Simulation summary

According to DFT (PBEsol), hexagonal GaNiTi4N2 (P-6m2) has a lowest optical phonon at the zone centre (negative if imaginary) of 85.02 cm⁻¹.
At the PET-MAD-S 1.6 (machine-learned potential) level, orthorhombic GaZn2CuSr (Imm2) shows a lowest optical phonon at the zone centre (negative if imaginary) of 77.03 cm⁻¹.
At the PET-OMAD-S (machine-learned potential) level, In2GaAlS6 (C2/c) shows a lowest optical phonon at the zone centre (negative if imaginary) of 42.02 cm⁻¹.
At the DFT (PBEsol) level, tetragonal InAu2Pd (I-4m2) shows a lowest optical phonon at the zone centre (negative if imaginary) of 84.16 cm⁻¹.
According to DFT (PBEsol), tetragonal ScY2Mg3 (P4/mmm) has a lowest optical phonon at the zone centre (negative if imaginary) of 90.41 cm⁻¹.
According to SevenNet-0 (machine-learned potential), Sc8C2O (C2/m) has a lowest optical phonon at the zone centre (negative if imaginary) of 110.8 cm⁻¹.
At the PET-OMat-S (machine-learned potential) level, NiCuIn4 (P4/mmm) shows a lowest optical phonon at the zone centre (negative if imaginary) of 67.24 cm⁻¹.
At the rVV10 level, monoclinic PtSn2S4Se2 (Cm) (remark: doubtful: it relaxed to a cell whose proportions differ from the given one's by over 8%) shows a lowest optical phonon at the zone centre (negative if imaginary) of 55.00 cm⁻¹.
At the EAM (force field) level, Ni2AuCu8 (C2/m) shows a lowest optical phonon at the zone centre (negative if imaginary) of 88.99 cm⁻¹.
According to DFT (PBEsol), HfTiGe (I4/mmm) has a lowest optical phonon at the zone centre (negative if imaginary) of 94.48 cm⁻¹.
According to rVV10, Sn3Se3S (P21/m) has a lowest optical phonon at the zone centre (negative if imaginary) of 27.82 cm⁻¹.
According to PET-MAD-S 1.6+D3(BJ) (machine-learned potential), monoclinic InSeF (C2/m) has a lowest optical phonon at the zone centre (negative if imaginary) of 61.07 cm⁻¹.
According to MACE-MPA-0 (machine-learned potential), monoclinic Fe5O8 (C2/m) has a lowest optical phonon at the zone centre (negative if imaginary) of 131.4 cm⁻¹.
At the DFT (PBEsol) level, MgHf2S4 (C2/m) shows a lowest optical phonon at the zone centre (negative if imaginary) of 98.27 cm⁻¹.
According to EAM (force field), MgZr3 (Pmmn) has a lowest optical phonon at the zone centre (negative if imaginary) of 85.13 cm⁻¹.
At the DFT (PBEsol) level, hexagonal Zn2CuPdBa4 (P-6m2) shows a lowest optical phonon at the zone centre (negative if imaginary) of 13.51 cm⁻¹.
According to DFT (PBEsol), Pd6CuAl2 (Fmmm) has a lowest optical phonon at the zone centre (negative if imaginary) of 98.19 cm⁻¹.
According to DFT (PBEsol), tetragonal Sc2Y2CSb2 (I4/mmm) has a lowest optical phonon at the zone centre (negative if imaginary) of 83.27 cm⁻¹.
According to MACE-MPA-0 (machine-learned potential), trigonal Ga2Zn2YSr (P-3m1) has a lowest optical phonon at the zone centre (negative if imaginary) of 73.83 cm⁻¹.
According to PET-OMat-S (machine-learned potential), NbSiC2 (Pmn21) has a lowest optical phonon at the zone centre (negative if imaginary) of 123.1 cm⁻¹.
At the SevenNet-0 (machine-learned potential) level, orthorhombic Zr3B4 (Immm) shows a lowest optical phonon at the zone centre (negative if imaginary) of 119.2 cm⁻¹.
At the EAM (force field) level, trigonal Mo6Ta2Ti (P-31m) shows a lowest optical phonon at the zone centre (negative if imaginary) of 87.97 cm⁻¹.
According to rigid-ion Morse (force field), rhombohedral calcium zirconium trioxide (R-3) has a lowest optical phonon at the zone centre (negative if imaginary) of 212.7 cm⁻¹.
At the DFT-LDA level, CdHgSSe (P3m1) shows a lowest optical phonon at the zone centre (negative if imaginary) of 18.19 cm⁻¹.
According to PET-OMAD-S (machine-learned potential), Ca4Al2N (I41/amd) has a lowest optical phonon at the zone centre (negative if imaginary) of 74.80 cm⁻¹.
At the MACE-MPA-0 (machine-learned potential) level, HfZr4Zn5 (P4/mmm) shows a lowest optical phonon at the zone centre (negative if imaginary) of 57.50 cm⁻¹.
According to PET-MAD-S 1.6 (machine-learned potential), trigonal Sn3Cu2Au (P-3m1) has a lowest optical phonon at the zone centre (negative if imaginary) of 36.29 cm⁻¹.
At the DFT (PBEsol) level, cubic dipalladium silicide (Fm-3m) shows a lowest optical phonon at the zone centre (negative if imaginary) of 192.9 cm⁻¹.
According to DFT (PBEsol), monoclinic ordered Sn0.5Ge0.5Se0.5Te0.5 (Cc) has a lowest optical phonon at the zone centre (negative if imaginary) of 41.99 cm⁻¹.
According to DFT (PBEsol), Mg7Zn2Al2 (C2/m) has a lowest optical phonon at the zone centre (negative if imaginary) of 68.50 cm⁻¹.
According to PET-MAD-S 1.6 (machine-learned potential), orthorhombic IrGe4 (Ccce) (remark: doubtful: it relaxed to a cell whose proportions differ from the given one's by over 8%) has a lowest optical phonon at the zone centre (negative if imaginary) of 89.69 cm⁻¹.
According to DFT (PBEsol), tetragonal RhSc4Mg3 (P4/mmm) has a lowest optical phonon at the zone centre (negative if imaginary) of 63.12 cm⁻¹.